Relaxed structures from a DFT study of Al substituting for Si at the coincidence interface of tetragonal MoSi2(110) with β-Si3N4(0001)

They can include metastable forms and reference structures, such as a clean host or a free molecule. Learned potentials proposed many of the starting structures, and made any amorphous part.

A periodic cell (AlMo18N32Si59), relaxed in r2SCAN with the first 23 atoms held:
110
Lattice="6.7653 3.9183 0 -6.7868 3.9183 0 -1.0811 -1.0037 25.6823" pbc="T T T"
Si 0.941 5.972 0.062
Si -1.413 4.756 0.24
Mo -3.772 3.502 0.374
Si 0.759 0.897 0.512
Mo 5.305 3.437 0.501
Si 3.086 4.744 0.546
Mo 0.748 3.453 0.586
N -0.237 2.461 22.421
N 4.633 2.502 22.407
N -4.623 2.764 22.398
Si 1.504 2.248 22.485
Si 3.913 4.116 22.478
Si 1.093 5.274 22.542
N 2.167 3.876 22.606
N -2.298 1.153 23.783
N 2.047 1.276 23.806
Si -4.085 3.576 23.821
Si -1.153 2.476 23.9
N -2.33 3.887 23.904
Si -1.728 5.633 23.895
N 0.05 5.395 23.954
Si -2.576 1.001 25.525
Si 1.743 1.267 25.553
Si -0.388 0.182 2.65
Si -4.891 2.81 2.643
Si -2.647 4.105 2.565
Mo -2.637 1.507 2.734
Mo 1.887 1.482 2.726
Si -0.391 2.795 2.697
Si 4.144 2.784 2.654
Si 1.887 4.104 2.699
Mo -0.382 5.409 2.706
Si 0.764 0.845 4.906
Si 3.012 2.147 4.931
Mo -3.764 3.458 4.94
Mo 5.265 3.454 4.944
Si -1.504 4.765 4.902
Si 3.012 4.771 4.922
Si 0.733 6.061 4.92
Si -1.511 2.151 4.953
Mo 0.748 3.454 4.957
Si -0.386 0.182 7.205
Mo -2.635 1.495 7.182
Mo 1.887 1.501 7.164
Si -4.897 2.805 7.181
Si -0.374 2.808 7.203
Si 4.144 2.813 7.184
Si -2.646 4.108 7.207
Si 1.869 4.112 7.223
Mo -0.388 5.422 7.174
Si 0.738 0.838 9.396
Si 3.014 2.168 9.427
Mo -3.778 3.461 9.39
Mo 0.735 3.47 9.392
Mo 5.263 3.46 9.421
Si -1.527 2.159 9.5
Si -1.485 4.776 9.492
Si 3 4.78 9.527
Si 0.744 6.056 9.528
Mo 1.826 1.482 11.496
Si -0.452 0.341 11.574
Si -2.654 4.077 11.567
Mo -2.711 1.53 11.693
Mo -0.293 5.402 11.742
Si 1.885 3.966 11.781
Al 4.143 2.638 11.927
Si -5.12 3.104 12.233
Si -0.44 2.767 12.255
N 4.762 2.566 13.782
Si 1.543 2.168 13.862
N -4.564 2.665 13.852
N 2.214 3.856 13.928
Si 4.025 4.176 13.894
Si 1.078 5.197 13.915
N -0.178 2.5 13.983
N -2.324 3.901 15.146
Si -4.056 3.651 15.24
Si -1.633 5.534 15.192
N 1.991 1.321 15.317
Si -1.26 2.502 15.294
N 0.11 5.318 15.338
N -2.287 1.069 15.35
Si 1.477 2.237 16.725
N -0.282 2.447 16.742
N -4.579 2.811 16.698
N 2.189 3.864 16.707
Si 3.952 4.068 16.734
Si 1.14 5.297 16.744
N -2.108 6.371 16.68
Si -4.096 3.679 18.136
N -2.335 3.874 18.126
Si -1.623 5.499 18.124
N -2.311 0.997 18.169
N 1.952 1.373 18.163
Si -1.285 2.444 18.16
N 0.143 5.326 18.175
Si 1.467 2.248 19.6
N -0.296 2.429 19.593
N 4.68 2.446 19.569
N -4.611 2.828 19.573
N 2.178 3.871 19.626
Si 3.942 4.062 19.599
Si 1.127 5.3 19.623
N -2.326 1.013 21.019
N 1.964 1.381 21.027
Si -1.286 2.447 21.029
Si -4.105 3.678 21.004
Si -1.634 5.504 21.016
N -2.343 3.877 21.063
N 0.126 5.31 21.063

A periodic cell (AlMo18N32Si59), relaxed in r2SCAN with the first 23 atoms held:
110
Lattice="6.7653 3.9183 0 -6.7868 3.9183 0 -1.0811 -1.0037 25.6823" pbc="T T T"
Si 0.941 5.972 0.062
Si -1.413 4.756 0.24
Mo -3.772 3.502 0.374
Si 0.759 0.897 0.512
Mo 5.305 3.437 0.501
Si 3.086 4.744 0.546
Mo 0.748 3.453 0.586
N -0.237 2.461 22.421
N 4.633 2.502 22.407
N -4.623 2.764 22.398
Si 1.504 2.248 22.485
Si 3.913 4.116 22.478
Si 1.093 5.274 22.542
N 2.167 3.876 22.606
N -2.298 1.153 23.783
N 2.047 1.276 23.806
Si -4.085 3.576 23.821
Si -1.153 2.476 23.9
N -2.33 3.887 23.904
Si -1.728 5.633 23.895
N 0.05 5.395 23.954
Si -2.576 1.001 25.525
Si 1.743 1.267 25.553
Si -4.887 2.81 2.645
Si -2.643 4.104 2.566
Si -0.385 0.182 2.65
Mo -2.634 1.507 2.736
Mo 1.89 1.482 2.727
Si -0.387 2.796 2.701
Si 4.148 2.785 2.657
Si 1.889 4.103 2.7
Mo -0.378 5.409 2.709
Si 0.77 0.844 4.909
Si 3.017 2.147 4.934
Mo -3.758 3.458 4.944
Mo 5.271 3.455 4.948
Si -1.498 4.766 4.906
Si 3.018 4.771 4.925
Si 0.739 6.061 4.923
Si -1.505 2.151 4.956
Mo 0.753 3.453 4.962
Si -0.376 0.184 7.212
Mo -2.625 1.495 7.188
Mo 1.892 1.501 7.17
Si -4.888 2.805 7.185
Si -0.365 2.808 7.217
Si 4.156 2.814 7.183
Si -2.636 4.106 7.207
Si 1.873 4.11 7.229
Mo -0.377 5.421 7.18
Si 0.758 0.845 9.418
Si 3.032 2.166 9.399
Mo -3.758 3.461 9.389
Mo 0.745 3.471 9.42
Mo 5.264 3.456 9.426
Si -1.513 2.154 9.533
Si -1.463 4.772 9.494
Si 2.992 4.776 9.506
Si 0.752 6.069 9.542
Mo 1.93 1.468 11.499
Si -0.417 0.323 11.577
Si -2.638 4.079 11.58
Mo -2.728 1.46 11.664
Si 1.897 3.954 11.812
Mo -0.357 5.52 11.761
Si 4.133 2.623 11.914
Al -0.471 2.801 12.227
Si -5.081 3.115 12.244
N -2.015 6.478 13.723
Si 1.526 2.158 13.859
N -4.586 2.664 13.871
N 2.222 3.864 13.872
Si 4.044 4.19 13.864
Si 1.06 5.197 13.911
N -0.152 2.522 14.02
N -2.326 3.887 15.143
Si -4.058 3.648 15.246
Si -1.641 5.512 15.177
N -2.276 1.053 15.337
N 2.009 1.326 15.317
Si -1.241 2.493 15.294
N 0.1 5.323 15.335
Si 1.472 2.235 16.721
N -4.584 2.811 16.701
N 2.183 3.866 16.685
Si 3.947 4.064 16.721
Si 1.134 5.3 16.741
N -2.116 6.364 16.66
N -0.285 2.439 16.757
Si -4.099 3.68 18.137
N -2.339 3.871 18.125
Si -1.629 5.496 18.115
N -2.319 0.991 18.161
N 1.952 1.376 18.162
Si -1.291 2.438 18.164
N 0.138 5.326 18.171
Si 1.462 2.247 19.599
N -0.302 2.425 19.596
N 4.676 2.444 19.562
N -4.616 2.829 19.573
N 2.172 3.871 19.62
Si 3.937 4.059 19.595
Si 1.122 5.301 19.621
N -2.329 1.011 21.016
N 1.963 1.382 21.026
Si -1.289 2.445 21.03
Si -4.107 3.679 21.004
Si -1.636 5.504 21.013
N -2.345 3.876 21.062
N 0.124 5.311 21.062

A periodic cell (AlMo18N32Si59), relaxed in r2SCAN with the first 23 atoms held:
110
Lattice="6.7653 3.9183 0 -6.7868 3.9183 0 -1.0811 -1.0037 25.6823" pbc="T T T"
Si 0.941 5.972 0.062
Si -1.413 4.756 0.24
Mo -3.772 3.502 0.374
Si 0.759 0.897 0.512
Mo 5.305 3.437 0.501
Si 3.086 4.744 0.546
Mo 0.748 3.453 0.586
N -0.237 2.461 22.421
N 4.633 2.502 22.407
N -4.623 2.764 22.398
Si 1.504 2.248 22.485
Si 3.913 4.116 22.478
Si 1.093 5.274 22.542
N 2.167 3.876 22.606
N -2.298 1.153 23.783
N 2.047 1.276 23.806
Si -4.085 3.576 23.821
Si -1.153 2.476 23.9
N -2.33 3.887 23.904
Si -1.728 5.633 23.895
N 0.05 5.395 23.954
Si -2.576 1.001 25.525
Si 1.743 1.267 25.553
Si -4.882 2.804 2.647
Si -2.64 4.099 2.567
Si -0.38 0.175 2.651
Mo -2.63 1.501 2.736
Mo 1.895 1.476 2.729
Si -0.382 2.789 2.702
Si 4.153 2.778 2.658
Si 1.894 4.097 2.701
Mo -0.374 5.403 2.711
Si 0.779 0.832 4.912
Si 3.026 2.135 4.937
Mo -3.75 3.447 4.947
Si -1.49 4.755 4.909
Si 3.026 4.759 4.925
Si 0.747 6.05 4.926
Si -1.497 2.14 4.957
Mo 0.763 3.442 4.964
Mo 5.279 3.444 4.95
Si -0.364 0.166 7.214
Mo -2.615 1.479 7.19
Mo 1.907 1.483 7.175
Si -4.878 2.788 7.194
Si -0.351 2.792 7.209
Si 4.165 2.797 7.193
Si -2.625 4.09 7.21
Si 1.888 4.096 7.233
Mo -0.366 5.406 7.181
Si 0.771 0.816 9.417
Si 3.029 2.155 9.432
Mo -3.747 3.436 9.403
Mo 0.753 3.447 9.401
Mo 5.284 3.44 9.429
Si -1.484 2.137 9.487
Si -1.458 4.755 9.49
Si 3.027 4.762 9.534
Si 0.758 6.027 9.566
Mo 1.904 1.428 11.517
Si -0.384 0.277 11.601
Si -2.618 4.066 11.582
Mo -2.614 1.497 11.667
Al 1.9 4.012 11.821
Mo -0.409 5.469 11.773
Si 4.124 2.596 11.929
Si -0.409 2.737 12.219
Si -5.036 3.036 12.201
N 4.742 2.55 13.739
Si 1.538 2.174 13.856
N -4.625 2.679 13.883
N 2.203 3.872 13.903
Si 4.013 4.182 13.859
Si 1.048 5.203 13.933
N -0.184 2.514 13.967
N -2.351 3.889 15.135
Si -4.087 3.655 15.243
Si -1.663 5.513 15.184
N -2.292 1.054 15.329
N 1.984 1.337 15.319
Si -1.273 2.495 15.275
N 0.077 5.31 15.348
Si 1.461 2.245 16.723
N -0.299 2.447 16.731
N -4.603 2.817 16.702
N 2.171 3.873 16.705
Si 3.934 4.07 16.721
Si 1.12 5.301 16.749
N -2.132 6.368 16.665
Si -4.111 3.684 18.136
N -2.35 3.876 18.12
Si -1.64 5.5 18.119
N -2.323 0.996 18.158
N 1.939 1.379 18.16
Si -1.299 2.445 18.153
N 0.126 5.329 18.177
Si 1.457 2.251 19.599
N -0.307 2.43 19.586
N 4.669 2.448 19.564
N -4.621 2.831 19.573
N 2.168 3.875 19.624
Si 3.932 4.064 19.595
Si 1.116 5.304 19.623
N -2.33 1.014 21.016
N 1.959 1.383 21.024
Si -1.29 2.448 21.028
Si -4.11 3.68 21.004
Si -1.639 5.506 21.014
N -2.348 3.878 21.06
N 0.121 5.312 21.064

A periodic cell (AlMo18N32Si59), relaxed in r2SCAN with the first 23 atoms held:
110
Lattice="6.7653 3.9183 0 -6.7868 3.9183 0 -1.0811 -1.0037 25.6823" pbc="T T T"
Si 0.941 5.972 0.062
Si -1.413 4.756 0.24
Mo -3.772 3.502 0.374
Si 0.759 0.897 0.512
Mo 5.305 3.437 0.501
Si 3.086 4.744 0.546
Mo 0.748 3.453 0.586
N -0.237 2.461 22.421
N 4.633 2.502 22.407
N -4.623 2.764 22.398
Si 1.504 2.248 22.485
Si 3.913 4.116 22.478
Si 1.093 5.274 22.542
N 2.167 3.876 22.606
N -2.298 1.153 23.783
N 2.047 1.276 23.806
Si -4.085 3.576 23.821
Si -1.153 2.476 23.9
N -2.33 3.887 23.904
Si -1.728 5.633 23.895
N 0.05 5.395 23.954
Si -2.576 1.001 25.525
Si 1.743 1.267 25.553
Si -4.887 2.809 2.647
Si -2.644 4.103 2.567
Si -0.386 0.179 2.651
Mo -2.635 1.505 2.737
Mo 1.89 1.481 2.729
Si -0.387 2.794 2.7
Si 4.148 2.782 2.657
Si 1.889 4.102 2.701
Mo -0.379 5.407 2.711
Si 0.769 0.841 4.91
Si 3.016 2.143 4.936
Mo -3.76 3.454 4.945
Si -1.499 4.763 4.909
Si 3.017 4.768 4.925
Si 0.738 6.058 4.925
Si -1.507 2.148 4.957
Mo 0.753 3.45 4.962
Mo 5.27 3.452 4.95
Si -0.378 0.178 7.216
Mo -2.628 1.492 7.191
Mo 1.891 1.495 7.171
Si -4.891 2.802 7.195
Si -0.366 2.803 7.207
Si 4.153 2.812 7.188
Si -2.643 4.103 7.207
Si 1.874 4.109 7.228
Mo -0.381 5.42 7.182
Si 0.751 0.839 9.418
Si 3.028 2.17 9.404
Mo -3.766 3.459 9.411
Mo 0.744 3.473 9.398
Mo 5.261 3.454 9.439
Si -1.51 2.153 9.502
Si -1.472 4.762 9.477
Si 2.998 4.783 9.524
Si 0.736 6.055 9.587
Mo 1.867 1.553 11.493
Si -0.395 0.312 11.602
Si -2.637 4.096 11.572
Mo -2.666 1.476 11.68
Si 1.871 4.017 11.807
Mo -0.423 5.424 11.768
Si 4.116 2.634 11.915
Al -4.994 3.023 12.117
Si -0.443 2.751 12.251
N 4.746 2.548 13.73
Si 1.537 2.168 13.859
N -4.531 2.645 13.88
N 2.211 3.865 13.89
Si 4.028 4.181 13.872
Si 1.095 5.236 13.927
N -0.177 2.516 13.984
N -2.329 3.89 15.147
Si -4.065 3.637 15.234
Si -1.644 5.513 15.18
N -2.268 1.045 15.338
N 1.992 1.323 15.313
Si -1.261 2.495 15.29
N 0.101 5.327 15.333
Si 1.474 2.236 16.72
N -0.285 2.445 16.74
N -4.586 2.814 16.706
N 2.184 3.867 16.691
Si 3.949 4.063 16.724
Si 1.135 5.303 16.743
N -2.118 6.363 16.663
Si -4.1 3.682 18.137
N -2.339 3.872 18.125
Si -1.629 5.495 18.117
N -2.314 0.992 18.16
N 1.951 1.378 18.161
Si -1.289 2.442 18.157
N 0.137 5.325 18.172
Si 1.464 2.249 19.598
N -0.3 2.427 19.591
N 4.676 2.445 19.563
N -4.615 2.83 19.574
N 2.175 3.873 19.621
Si 3.939 4.061 19.595
Si 1.123 5.302 19.621
N -2.327 1.012 21.016
N 1.963 1.383 21.025
Si -1.288 2.447 21.028
Si -4.107 3.679 21.005
Si -1.636 5.504 21.014
N -2.345 3.877 21.062
N 0.124 5.311 21.062

A periodic cell (AlMo18N32Si59), relaxed in r2SCAN with the first 23 atoms held:
110
Lattice="6.7653 3.9183 0 -6.7868 3.9183 0 -1.0811 -1.0037 25.6823" pbc="T T T"
Si 0.941 5.972 0.062
Si -1.413 4.756 0.24
Mo -3.772 3.502 0.374
Si 0.759 0.897 0.512
Mo 5.305 3.437 0.501
Si 3.086 4.744 0.546
Mo 0.748 3.453 0.586
N -0.237 2.461 22.421
N 4.633 2.502 22.407
N -4.623 2.764 22.398
Si 1.504 2.248 22.485
Si 3.913 4.116 22.478
Si 1.093 5.274 22.542
N 2.167 3.876 22.606
N -2.298 1.153 23.783
N 2.047 1.276 23.806
Si -4.085 3.576 23.821
Si -1.153 2.476 23.9
N -2.33 3.887 23.904
Si -1.728 5.633 23.895
N 0.05 5.395 23.954
Si -2.576 1.001 25.525
Si 1.743 1.267 25.553
Si -2.649 4.105 2.571
Si -0.391 0.182 2.655
Mo -2.64 1.507 2.742
Mo 1.884 1.483 2.734
Si -4.892 2.811 2.65
Si -0.392 2.796 2.703
Si 4.144 2.786 2.661
Si 1.884 4.104 2.704
Mo -0.385 5.409 2.717
Si 0.759 0.846 4.917
Si 3.008 2.149 4.942
Si -1.508 4.767 4.915
Si 3.009 4.773 4.933
Si 0.73 6.062 4.931
Si -1.515 2.153 4.965
Mo -3.769 3.46 4.952
Mo 0.744 3.455 4.97
Mo 5.261 3.457 4.958
Si -0.391 0.185 7.226
Mo -2.639 1.5 7.201
Mo 1.875 1.501 7.181
Si -4.905 2.81 7.201
Si -0.381 2.807 7.223
Si 4.144 2.818 7.205
Si -2.654 4.11 7.216
Si 1.862 4.113 7.236
Mo -0.392 5.424 7.191
Si 0.737 0.849 9.44
Si 3.014 2.178 9.407
Mo -3.78 3.473 9.41
Mo 0.732 3.477 9.412
Mo 5.232 3.454 9.444
Si -1.484 4.761 9.485
Si 2.983 4.795 9.524
Si -1.531 2.143 9.557
Si 0.721 6.074 9.577
Mo 1.907 1.522 11.512
Si -2.638 4.099 11.588
Al -0.455 0.338 11.726
Mo -2.782 1.555 11.718
Si 1.873 3.998 11.76
Mo -0.355 5.401 11.769
Si 4.14 2.625 11.903
Si -5.045 3.09 12.171
Si -0.447 2.804 12.264
N 4.786 2.584 13.719
N -4.522 2.649 13.822
Si 1.556 2.18 13.859
N 2.234 3.86 13.94
Si 4.026 4.201 13.871
Si 1.102 5.2 13.899
N -0.158 2.523 13.994
N -2.313 3.904 15.129
Si -4.046 3.649 15.22
Si -1.62 5.529 15.168
N -2.265 1.063 15.34
N 2.001 1.32 15.309
Si -1.246 2.504 15.292
N 0.123 5.339 15.317
Si 1.485 2.236 16.719
N -0.274 2.45 16.742
N -4.567 2.812 16.683
N 2.195 3.866 16.7
Si 3.958 4.07 16.722
Si 1.148 5.302 16.733
N -2.102 6.37 16.654
Si -4.09 3.68 18.127
N -2.33 3.874 18.115
Si -1.619 5.5 18.11
N -2.306 0.995 18.161
N 1.957 1.374 18.158
Si -1.28 2.443 18.157
N 0.148 5.331 18.162
Si 1.47 2.248 19.597
N -0.294 2.428 19.591
N 4.682 2.445 19.557
N -4.608 2.829 19.566
N 2.179 3.871 19.62
Si 3.944 4.062 19.593
Si 1.129 5.302 19.617
N -2.325 1.012 21.016
N 1.965 1.381 21.024
Si -1.285 2.447 21.028
Si -4.104 3.678 21.002
Si -1.634 5.505 21.012
N -2.342 3.877 21.058
N 0.128 5.312 21.058

A periodic cell (AlMo18N32Si59), relaxed in r2SCAN with the first 23 atoms held:
110
Lattice="6.7653 3.9183 0 -6.7868 3.9183 0 -1.0811 -1.0037 25.6823" pbc="T T T"
Si 0.941 5.972 0.062
Si -1.413 4.756 0.24
Mo -3.772 3.502 0.374
Si 0.759 0.897 0.512
Mo 5.305 3.437 0.501
Si 3.086 4.744 0.546
Mo 0.748 3.453 0.586
N -0.237 2.461 22.421
N 4.633 2.502 22.407
N -4.623 2.764 22.398
Si 1.504 2.248 22.485
Si 3.913 4.116 22.478
Si 1.093 5.274 22.542
N 2.167 3.876 22.606
N -2.298 1.153 23.783
N 2.047 1.276 23.806
Si -4.085 3.576 23.821
Si -1.153 2.476 23.9
N -2.33 3.887 23.904
Si -1.728 5.633 23.895
N 0.05 5.395 23.954
Si -2.576 1.001 25.525
Si 1.743 1.267 25.553
Si -2.643 4.106 2.568
Si -0.383 0.183 2.653
Mo -2.632 1.508 2.736
Mo 1.891 1.484 2.728
Si -4.885 2.811 2.65
Si -0.385 2.797 2.705
Si 4.15 2.786 2.662
Si 1.891 4.104 2.702
Mo -0.377 5.41 2.71
Si 0.77 0.845 4.915
Si 3.02 2.147 4.939
Mo -3.757 3.461 4.944
Mo 5.274 3.454 4.949
Si -1.498 4.766 4.914
Si 3.02 4.772 4.931
Si 0.741 6.063 4.928
Si -1.502 2.153 4.96
Mo 0.754 3.454 4.964
Si -0.388 0.196 7.232
Mo -2.638 1.488 7.166
Mo 1.898 1.5 7.17
Si -4.891 2.809 7.193
Si -0.357 2.812 7.231
Si 4.156 2.812 7.192
Si -2.633 4.09 7.229
Si 1.883 4.117 7.231
Mo -0.377 5.427 7.181
Si 0.762 0.845 9.414
Si 3.027 2.177 9.411
Mo -3.806 3.483 9.424
Mo 0.791 3.502 9.425
Al -1.485 2.176 9.545
Mo 5.263 3.421 9.463
Si -1.458 4.776 9.48
Si 3.03 4.801 9.534
Si 0.75 6.065 9.556
Mo 1.877 1.506 11.515
Si -0.452 0.37 11.592
Si -2.618 4.065 11.571
Mo -2.72 1.492 11.746
Si 1.892 3.984 11.799
Mo -0.355 5.453 11.77
Si 4.127 2.61 11.927
Si -0.455 2.8 12.25
Si -5.112 3.115 12.207
N 4.735 2.549 13.737
N -4.571 2.667 13.84
Si 1.527 2.168 13.858
N 2.198 3.861 13.912
Si 4.011 4.176 13.88
Si 1.067 5.212 13.904
N -0.188 2.509 13.978
N -2.337 3.889 15.138
Si -4.071 3.649 15.23
Si -1.649 5.513 15.177
N -2.287 1.049 15.343
N 1.982 1.323 15.313
Si -1.27 2.49 15.286
N 0.095 5.327 15.326
Si 1.466 2.235 16.721
N -0.293 2.442 16.736
N -4.59 2.81 16.69
N 2.177 3.863 16.696
Si 3.94 4.061 16.728
Si 1.127 5.298 16.736
N -2.124 6.361 16.662
Si -4.105 3.678 18.13
N -2.344 3.869 18.119
Si -1.633 5.494 18.116
N -2.319 0.99 18.162
N 1.944 1.372 18.158
Si -1.294 2.439 18.156
N 0.134 5.325 18.168
Si 1.461 2.246 19.597
N -0.303 2.426 19.588
N 4.673 2.442 19.562
N -4.618 2.827 19.568
N 2.171 3.87 19.62
Si 3.936 4.059 19.596
Si 1.12 5.299 19.619
N -2.329 1.011 21.016
N 1.961 1.38 21.024
Si -1.289 2.446 21.029
Si -4.109 3.677 21.002
Si -1.637 5.503 21.014
N -2.346 3.875 21.059
N 0.123 5.31 21.061

A periodic cell (AlMo18N32Si59), relaxed in r2SCAN with the first 23 atoms held:
110
Lattice="6.7653 3.9183 0 -6.7868 3.9183 0 -1.0811 -1.0037 25.6823" pbc="T T T"
Si 0.941 5.972 0.062
Si -1.413 4.756 0.24
Mo -3.772 3.502 0.374
Si 0.759 0.897 0.512
Mo 5.305 3.437 0.501
Si 3.086 4.744 0.546
Mo 0.748 3.453 0.586
N -0.237 2.461 22.421
N 4.633 2.502 22.407
N -4.623 2.764 22.398
Si 1.504 2.248 22.485
Si 3.913 4.116 22.478
Si 1.093 5.274 22.542
N 2.167 3.876 22.606
N -2.298 1.153 23.783
N 2.047 1.276 23.806
Si -4.085 3.576 23.821
Si -1.153 2.476 23.9
N -2.33 3.887 23.904
Si -1.728 5.633 23.895
N 0.05 5.395 23.954
Si -2.576 1.001 25.525
Si 1.743 1.267 25.553
Si -4.891 2.81 2.646
Si -2.647 4.104 2.567
Si -0.388 0.181 2.651
Mo -2.638 1.506 2.737
Mo 1.886 1.481 2.729
Si -0.391 2.795 2.699
Si 4.144 2.784 2.657
Si 1.886 4.103 2.701
Mo -0.383 5.408 2.711
Si 0.763 0.843 4.911
Si 3.011 2.146 4.936
Mo -3.765 3.456 4.947
Mo 5.265 3.453 4.949
Si -1.505 4.764 4.908
Si 3.012 4.77 4.925
Si 0.733 6.06 4.925
Si -1.511 2.149 4.957
Mo 0.746 3.452 4.962
Si -0.387 0.179 7.212
Mo -2.635 1.494 7.187
Mo 1.883 1.5 7.171
Si -4.895 2.805 7.2
Si -0.378 2.805 7.213
Si 4.143 2.813 7.19
Si -2.65 4.104 7.212
Si 1.867 4.11 7.224
Mo -0.391 5.419 7.184
Si 0.732 0.848 9.408
Si 3.026 2.147 9.42
Mo -3.793 3.449 9.398
Mo 0.734 3.47 9.398
Mo 5.253 3.457 9.432
Si -1.54 2.171 9.529
Si -1.476 4.776 9.495
Si 2.988 4.77 9.507
Si 0.742 6.063 9.546
Mo 1.826 1.547 11.501
Si -0.42 0.324 11.583
Mo -2.694 1.419 11.678
Al -2.616 4.08 11.678
Si 1.86 4.003 11.77
Mo -0.324 5.492 11.769
Si 4.126 2.654 11.902
Si -5.079 3.152 12.217
Si -0.46 2.754 12.281
N -2.011 6.482 13.742
Si 1.557 2.187 13.862
N -4.565 2.689 13.851
N 2.234 3.876 13.926
Si 4.044 4.18 13.877
Si 1.096 5.218 13.907
N -0.157 2.509 14.001
N -2.318 3.897 15.127
Si -4.055 3.661 15.24
Si -1.623 5.524 15.178
N -2.269 1.06 15.343
N 2.01 1.337 15.318
Si -1.249 2.497 15.296
N 0.118 5.326 15.328
Si 1.483 2.243 16.726
N -0.277 2.45 16.746
N -4.575 2.817 16.694
N 2.194 3.87 16.704
Si 3.957 4.068 16.727
Si 1.144 5.303 16.74
N -2.104 6.368 16.663
Si -4.093 3.683 18.135
N -2.332 3.875 18.119
Si -1.62 5.5 18.116
N -2.308 0.995 18.164
N 1.956 1.377 18.163
Si -1.282 2.444 18.161
N 0.145 5.33 18.169
Si 1.468 2.25 19.6
N -0.296 2.43 19.593
N 4.681 2.446 19.562
N -4.61 2.83 19.57
N 2.179 3.873 19.623
Si 3.943 4.062 19.596
Si 1.128 5.303 19.621
N -2.325 1.013 21.017
N 1.965 1.382 21.026
Si -1.286 2.447 21.029
Si -4.105 3.679 21.005
Si -1.634 5.505 21.014
N -2.343 3.877 21.059
N 0.127 5.312 21.06

A slab (AlMo18N32Si59), relaxed in r2SCAN with the first 23 atoms held:
110
Lattice="6.7653 3.9183 0 -6.7868 3.9183 0 0 0 36.77" pbc="T T F"
N -0.237 2.461 15.292
N -4.623 2.764 15.269
Si 3.913 4.116 15.349
N -2.154 6.42 15.278
Si 1.504 2.248 15.356
Si 1.093 5.274 15.412
N 2.167 3.876 15.477
N 2.047 1.276 16.677
Si -4.085 3.576 16.692
N 4.467 5.071 16.654
Si -1.153 2.476 16.771
N -2.33 3.887 16.775
N 0.05 5.395 16.824
Si -1.728 5.633 16.766
Si 1.743 1.267 18.424
Si 4.189 4.919 18.395
Si -0.14 4.968 18.615
Si -2.494 3.752 18.793
Mo 1.912 6.416 18.927
Mo -0.333 2.449 19.139
Si 2.005 3.74 19.099
Si 6.443 3.812 19.066
Mo -2.563 6.351 19.054
N 2.169 3.866 6.499
N -0.301 2.463 6.7
N -4.592 2.794 6.7
N -2.16 6.348 6.704
Si 1.283 2.416 6.936
Si 3.868 3.822 6.937
Si 1.354 5.357 6.943
Si -1.312 2.446 8.046
Si -4.104 3.681 8.045
Si -1.639 5.479 8.049
N 1.977 1.415 8.138
N -2.352 3.868 8.074
N 4.381 4.925 8.138
N 0.142 5.255 8.147
N 2.169 3.866 9.544
Si 1.425 2.24 9.605
N -0.336 2.396 9.564
N -4.633 2.861 9.564
Si 3.951 4.034 9.605
Si 1.13 5.324 9.615
N -2.081 6.352 9.567
N 1.94 1.386 11.025
Si -1.308 2.441 11.002
Si -4.11 3.687 10.998
N -2.352 3.87 11.018
N 4.431 4.909 11.023
N 0.136 5.306 11.041
Si -1.631 5.486 11.005
N -0.31 2.424 12.445
N -4.625 2.834 12.441
N -2.109 6.363 12.445
Si 1.454 2.251 12.467
N 2.172 3.87 12.489
Si 3.937 4.058 12.466
Si 1.123 5.301 12.491
N 1.958 1.382 13.893
Si -1.289 2.448 13.892
Si -4.109 3.679 13.872
N -2.347 3.876 13.939
N 4.435 4.931 13.885
N 0.124 5.307 13.933
Si -1.637 5.502 13.89
Si -3.727 3.095 21.123
Si 5.298 3.089 21.207
Si -3.717 5.695 21.211
Si 0.799 5.722 21.201
Mo 0.809 0.474 21.289
Si -1.466 1.788 21.255
Si 0.807 3.095 21.254
Mo -1.46 4.401 21.271
Mo 3.05 4.417 21.294
Si 1.936 1.136 23.497
Mo -0.324 2.441 23.523
Mo 4.191 2.445 23.518
Si -2.576 3.757 23.455
Si 1.943 3.759 23.473
Si 6.46 3.754 23.47
Si -0.343 5.05 23.479
Si 4.18 5.054 23.51
Mo 1.927 6.366 23.509
Si -3.714 3.098 25.746
Si 0.805 5.716 25.744
Mo 0.816 0.488 25.76
Si -1.441 1.796 25.757
Si 3.075 1.795 25.758
Si 0.806 3.098 25.76
Si 5.317 3.092 25.761
Mo -1.455 4.402 25.757
Mo 3.059 4.405 25.762
Mo -0.318 2.445 27.995
Mo 4.21 2.452 27.994
Si 6.457 3.754 28.031
Si -0.337 5.043 28.026
Si 4.173 5.057 28.029
Mo 1.928 6.366 27.99
Si 1.922 1.126 28.058
Si -2.569 3.773 28.055
Si 1.96 3.753 28.059
Mo 0.747 0.445 30.21
Si -1.444 1.803 30.231
Mo -1.396 4.36 30.215
Mo 3.054 4.482 30.216
Si 0.812 5.708 30.226
Si -3.748 3.118 30.261
Si 0.801 3.057 30.266
Si 5.266 3.064 30.281
Al 3.07 1.793 30.391
